## CsRbH4N2 (Pm, no. 6), -1.5% biaxial strain in the (001) plane
r²SCAN results
static dielectric constant: 15.9

## Al2PAsO8 (Cmmm), +1.2% shear strain between [001] and [100]
PBEsol results
lowest optical phonon at the zone centre (negative if imaginary): 176.7 cm⁻¹

## scheelite-type lutetium vanadate (I41/a, no. 88)
PBEsol results
elastic constant C44: 58.72 GPa
Poisson's ratio (Hill average): 0.331
longitudinal speed of sound in a polycrystal: 5.848 km/s
transverse speed of sound in a polycrystal: 2.939 km/s
elastic Debye temperature: 438.1 K

## LaAlS2 (P21/m, no. 11)
r²SCAN results
electron effective mass: 0.45 m_e

## ordered In0.25Al0.75N (P3m1, no. 156)
PBEsol results
remark: without LO-TO splitting
highest zone-center phonon: 807 cm-1

## LaCu2SiAs (I4mm, no. 107)
AM05 results
density of states within about 0.2 eV of the Fermi level: 0.340 states/eV per atom

## Y3As2 (R-3m, no. 166)
r2SCAN+D3(BJ)+SOC results
volume: 27.5 Å³/atom

## WRu2Cu (P4/mmm, no. 123)
r²SCAN results
density of states within about 0.2 eV of the Fermi level: 1.157 states/eV per atom
mean Fermi velocity: 3.866 10⁵ m/s
Drude plasma energy (mean over directions): 6.560 eV
Drude plasma energy (in the basal plane): 7.170 eV
Drude plasma energy (along c): 5.128 eV
resistivity times mean free path, ρλ (mean over directions): 5.604 10⁻¹⁶ Ω m²